Calculated properties

At the HSE06 level, ordered Ge0.5Si2.5C [Amm2] (lattice fixed to that of SnSi5C2) shows a density of states within about 0.2 eV of the Fermi energy of 0.168 states/eV per atom.
According to HSE06, AlScBa [P4/nmm] has a density of states within about 0.2 eV of the Fermi energy of 0.323 states/eV per atom, a VRH shear modulus G of 19.37 GPa, an E_VRH of 48.10 GPa, an elastic stiffness coefficient c11 of 70.91 GPa, an elastic stiffness coefficient c12 of 5.46 GPa and an elastic stiffness coefficient c13 of 21.47 GPa.
At the TASK level, Cu3Au-type Ir3Nb (biaxial ε∥ = +1.5%, (001) plane) shows a density of states within about 0.2 eV of the Fermi energy of 0.342 states/eV per atom and an average Fermi velocity of 6.764 10⁵ m/s.
At the TASK level, L11 AgPt [R-3m] shows a density of states within about 0.2 eV of the Fermi energy of 0.357 states/eV per atom and an average Fermi velocity of 9.559 10⁵ m/s.